First-principles data

Task: estimate the PBEsol+D3(BJ) result for Ge₃As₂P (C2/m, monoclinic) (remark: doubtful: it includes the strain energy of another functional's geometry).
Answer: ΔE_f 0.0 eV atom⁻¹

Q: What does PET-OMat-S (machine-learned potential) give for Al substituting for Ni (9-fold site) in GdNiZn (P31m) (1 in 9)?
A: The substitution energy is 0.6 eV.

Task: estimate the GGA-PBEsol result for Mg14CoGe13O42 (R3) (remark: doubtful).
Answer: theoretical width of the largest electronic gap close to E_F 1.624 eV

Task: estimate the r²SCAN+SOC result for titanium on the niobium site (Ti_Nb) (site 1 of 2) in NbRh (P2/m, monoclinic) (1 of 12 replaced) (remark: doubtful: the cells may differ in a second way, such as a distortion that only some of them made, so their differences needn't come from the stated change).
Answer: density of states within about 0.4 eV of the Fermi energy 0.784 states/eV per atom

Task: estimate the GGA-PBEsol result for neutral interstitial nitrogen (Nᵢ) in HgZnC₄N₄Se₄ (P1, triclinic) (simulation box of 28 atoms) (remark: doubtful: it relaxed to a cell whose proportions differ from the given one's by over 8%).
Answer: theoretical width of the largest electronic gap close to E_F 1.130 eV and theoretical highest occupied to lowest unoccupied eigenvalue gap 0.595 eV

Q: What does TASK give for neutral interstitial nickel (Niᵢ) in Rh₂NiAl₄ (R3̄m, rhombohedral) (simulation box of 28 atoms)?
A: The density of states within about 0.4 eV of the Fermi energy is 0.288 states/eV per atom.

Q: What does EAM (force field) give for CuAl₄(0001) surface (R3̄m, rhombohedral) (t_film = 11.1 Å)?
A: The surface energy is 0.9 J m-2.

Task: estimate the GGA-PBEsol result for Ag₃Te₂(001) surface (P4̄2₁m, tetragonal) (t_film = 20.5 Å).
Answer: surface energy 0.3 J m-2